DFT results

Q: What does HSE06 give for a substitutional tin atom paired with a carbon self-interstitial (Sn<sub>C</sub>–C<sub>i</sub>) in cubic diamond (C) (remark: Sn_C–C_i(+1) may not be converged; Sn_C–C_i(0) may not be converged)?
A: The (1+/0) charge transition level above the VBM is 1.14 eV and the (1+/0) charge transition level below the CBM is 4.17 eV.